{"formula": "gas-phase dissociation GeH3Me → GeH2Me + H", "xc": "ωB97M-V//ωB97X-D3(BJ)", "remark": "not checked against measurements", "0 K bond dissociation energy [eV]": 3.57}
{"formula": "the gas-phase dissociation CrO2Cl(NH2) → CrOCl(NH2) + O", "xc": "PBE0-D3(BJ)//ωB97X-D3(BJ)", "remark": "not checked against measurements; the double hybrid and the other functionals disagree", "0 K bond dissociation energy [eV]": 4.07}
{"formula": "the gas-phase dissociation ZrCp(NMe2) → Zr(NMe2) + Cp", "xc": "r2SCAN-D4//ωB97X-D3(BJ)", "remark": "not checked against measurements; a ground state's spin is unsure", "0 K bond dissociation energy [eV]": 4.48}
{"formula": "gas-phase dissociation ZrCl3(SMe) → ZrCl3 + SMe", "xc": "CCSD(T)//ωB97X-D3(BJ)", "remark": "not checked against measurements", "0 K bond dissociation energy [eV]": 3.61}
{"formula": "gas-phase dissociation ZrCl3(OMe) → ZrCl2(OMe) + Cl", "xc": "PBE0-D3(BJ)//ωB97X-D3(BJ)", "remark": "not checked against measurements", "0 K bond dissociation energy [eV]": 4.96}
{"formula": "gas-phase dissociation Ir(allyl)(CO)3 → Ir(CO)3 + allyl", "xc": "PBE0-D3(BJ)//ωB97X-D3(BJ)", "remark": "not checked against measurements", "0 K bond dissociation energy [eV]": 2.79}
{"formula": "vapor-phase Ru(C2H4)(CO)3 splitting into neutral Ru(C2H4)(CO)2 and CO fragments", "xc": "PBE0-D3(BJ)//ωB97X-D3(BJ)", "remark": "not checked against measurements", "0 K bond dissociation energy [eV]": 1.69}
{"formula": "the gas-phase dissociation GeCl(OMe) → GeCl + OCH3", "xc": "ωB97M-V//ωB97X-D3(BJ)", "remark": "not checked against measurements", "0 K bond dissociation energy [eV]": 3.87}